Calculated properties

r2SCAN+rVV10 predicts that initially bare TiN(100), after adsorbing 11.2 O per nm² (0.71 nm² cell) (remark: a rebuilt layer, which a real surface needn't reach; from a provisional projection; the slab may be too thin) has a mean ICOHP in the starting surface of the titanium–nitrogen back bonds that remain intact, surface Ti subsequently bonded to 2 added O of -3.40 eV and a final-state average ICOHP of the unbroken back bonds to N of surface Ti atoms having 2 added O neighbors of -5.28 eV.
r2SCAN+rVV10 predicts that initially bare AlN(10-10), after replacing 1.1 N per nm² by 3 Cl each (0.93 nm² cell) (remark: from a provisional projection) has a mean ICOHP in the starting surface of the aluminum–nitrogen back bonds that remain intact, surface Al subsequently bonded to 1 added Cl of -5.81 eV and a final-state average ICOHP of the unbroken back bonds to N of surface Al atoms having 1 added Cl neighbors of -5.59 eV.
r2SCAN+rVV10 gives a rearranged form of amorphous Si3N4 with NH2 and NH, after adsorbing 3.4 HCl per nm² (1.16 nm² cell) (remark: a rebuilt layer, which a real surface needn't reach; from a provisional projection; one patch of a glass that a learned potential made) a mean ICOHP in the starting surface of the silicon–nitrogen back bonds that remain intact, surface Si subsequently bonded to 1 added Cl of -7.98 eV and a final-state average ICOHP of the unbroken back bonds to N of surface Si atoms having 1 added Cl neighbors of -8.26 eV.
r2SCAN+rVV10 gives GaN(0001) with 1.9 × 10¹⁴ HF/cm² adsorbed on an initial termination of 75% Ga–OH and 25% Ga–H<sub>2</sub>O (surface unit cell of 1.05 nm²) (remark: from a provisional projection; the polar slab has an unscreened field; the starting surface has a lower form) a mean ICOHP in the starting surface of the gallium–nitrogen back bonds that remain intact, surface Ga subsequently bonded to 1 added F of -5.60 eV and a final-state average ICOHP of the unbroken back bonds to N of surface Ga atoms having 1 added F neighbors of -5.80 eV.
r2SCAN+rVV10 gives initially bare cubic TaN(100), after adsorbing 7.8 F per nm² (0.77 nm² cell) (remark: from a provisional projection; r2SCAN+rVV10's magnetism here may be an artefact; the starting surface has a lower form) a mean ICOHP in the starting surface of the tantalum–nitrogen back bonds that remain intact, surface Ta subsequently bonded to 1 added F of -4.08 eV and a final-state average ICOHP of the unbroken back bonds to N of surface Ta atoms having 1 added F neighbors of -3.80 eV.